Within PBEsol on HSE06 geometries, a C_O center in monoclinic ZrO₂ (space group P2₁/c, #14) (charge +1, spin 1/2, on the O site with 3 Zr at a mean 2.09 Å, about C1 symmetry, nucleus: Zr with 7 O at 2.04 to 2.31 Å, 3.22 Å from the atom with the most spin) (remark: this charge is never the stable one; the isotropic part is numerically unsure by about 3 MHz; the isotropic part lacks core polarization) is found to have an isotropic component of the ⁹¹Zr hyperfine tensor of -13.2 MHz.